First-principles data

| Compound | Method | Remark | Decadic logarithm of the fraction of reactive collisions in the infinite-pressure limit at 100 °C | Decadic logarithm of the fraction of reactive collisions in the infinite-pressure limit at 200 °C | Decadic logarithm of the fraction of reactive collisions in the infinite-pressure limit at 300 °C | Decadic logarithm of the fraction of reactive collisions in the infinite-pressure limit at 400 °C |
|---|---|---|---|---|---|---|
| gas-phase formation of Si(CH2CH3)4 and Zn(C2H5)(CH3) from Si(CH2CH3)3(CH3) and Zn(C2H5)2 via ligand exchange | transition-state theory with Eckart tunneling on ωB97M-V//ωB97X-D3(BJ) | not checked against measurements | -36.7 | -30.6 | -26.6 | -23.7 |